Simulation summary

| Formula | Space group | Functional | Energy of mixing from ZrTiN2Cl2 and ZrSnN2Cl2 in the Pmm2 structure [meV/atom] |
|---|---|---|---|
| Zr₂TiSnN₄Cl₄ | Fmm2 | DFT-LDA | 4.712 |